According to rev-vdW-DF2, Ir2PtZr (Cmmm) has an electronic density of states near the Fermi level (within about 0.4 eV) of 0.546 states/eV per atom.

At the MS-PBEl level, CdGa2Se2 (R-3m) (remark: doubtful: it relaxed to a cell whose proportions differ from the given one's by over 8%) shows a volume of 29.6 Å^3/atom.

According to DFT (PBEsol), Ta2NbCN2 (Pm) has a bulk modulus B of 303 GPa.

At the HSE06+D3(BJ) level, In2Te5 (C2/m) (uniaxially strained by +0.75% along [010]) (remark: without LO-TO splitting) shows a highest-frequency Γ mode without LO–TO splitting of 211 cm-1.

According to DFT (PBEsol), Cd2Sc (P6/mmm) has a density of 7.218 g/cc, a nearest-neighbor distance averaged over all atoms of 2.886 angstrom, an a-axis lattice constant of 4.770 angstrom, a cell length c of 3.150 angstrom and a ⟨d_NN⟩ (Cd site, 3-fold coordination) of 2.754 angstrom.

According to HISS, TiPt (Cmcm) has an electronic density of states near the Fermi level (within about 0.2 eV) of 0.224 states/eV per atom and a Fermi-surface average of v_F of 2.098 10⁵ m/s.

According to mTASK, GeSi4Sn (Imm2) has an average electron effective mass of 0.29 mₑ.

At the HSE06 hybrid DFT level, CoNi4Pt (P2/m) (remark: doubtful: it relaxed to a cell whose proportions differ from the given one's by over 8%) shows an electronic density of states near the Fermi level (within about 0.4 eV) of 0.343 states/eV per atom, a spin polarisation in the vicinity of the Fermi level of -40.93 % and a largest on-site spin moment of 2.356 Bohr magnetons.

At the PET-OMat-S (machine-learned potential) level, CoLaZn (P-6m2) (remark: without LO-TO splitting) shows a highest-frequency Γ mode without LO–TO splitting of 210 cm-1.

At the PET-OMat-S (machine-learned potential) level, Co4AlInGaGe (Pmm2) shows a bulk modulus B of 150 GPa.

At the r2SCAN meta-GGA level, BaBiO6Pt (P312) (uniaxially strained by +0.5% along [11-20]) shows an electronic density of states near the Fermi level (within about 0.2 eV) of 0.872 states/eV per atom, an E_strain of 0.109 meV/atom and a σ (uniaxial, tension positive) of 0.452 GPa.

According to HSE06 hybrid DFT, As2Ga3P (P3m1) (uniaxially strained by +1.5% along [0001]) has a calculated energy band gap of 1.60 eV.

At the PET-OMat-S (machine-learned potential) level, GaRu2Y3 (P4/mmm) shows a volume of 20.9 Å^3/atom.

According to DFT (PBEsol), LaIrZn (P-6m2) (+0.8% uniaxial strain along [1-100]) has a lowest optical phonon frequency at Γ (imaginary shown as negative) of 69.59 cm-1.

According to MACE-MPA-0 (machine-learned potential), GaNSr (P4/nmm) has a volume of 19.3 Å^3/atom.

At the HSE06 hybrid DFT level, AuMgPdY (F-43m) shows a calculated energy band gap of 0.00 eV.